{"formula": "trigonal Ni₂Ga₂Sn intermetallic", "sg": "#164", "case": "(0001) plane strained biaxially by -4.5%, remaining dimensions unchanged", "xc": "CHGNet 0.3.0 (machine-learned potential)", "remark": "without LO-TO splitting", "top optical phonon [cm-1]": 238}
{"formula": "trigonal RaSr₂Se₃ (radium strontium selenide)", "sg": "#164", "xc": "PET-MAD-S 1.6 (machine-learned potential)", "remark": "without LO-TO splitting", "top optical phonon [cm-1]": 190}
{"formula": "tetragonal Sn₂PbSi₅ (tin lead silicide)", "sg": "#111", "case": "at the lattice parameters of Sn₂GeSi₅", "xc": "r²SCAN", "remark": "without LO-TO splitting", "top optical phonon [cm-1]": 475}
{"formula": "tetragonal ordered Mg₀.₅Zn₀.₅Te", "sg": "#115", "xc": "GGA-PBEsol", "remark": "without LO-TO splitting", "top optical phonon [cm-1]": 298}
{"formula": "rhombohedral SrNiSi₂ (strontium nickel silicide)", "sg": "#160", "xc": "SevenNet-0 (machine-learned potential)", "remark": "without LO-TO splitting", "top optical phonon [cm-1]": 330}
{"formula": "orthorhombic ordered Ta₀.₅Nb₀.₅Bi", "sg": "#25", "xc": "GGA-PBEsol", "remark": "without LO-TO splitting", "top optical phonon [cm-1]": 215}
{"formula": "tetragonal Ag3 P1 S4", "sg": "#121", "xc": "GGA-PBEsol", "remark": "without LO-TO splitting", "top optical phonon [cm-1]": 477}
{"formula": "cubic CrSn₄ intermetallic", "sg": "#229", "xc": "HSE", "remark": "without LO-TO splitting", "top optical phonon [cm-1]": 235}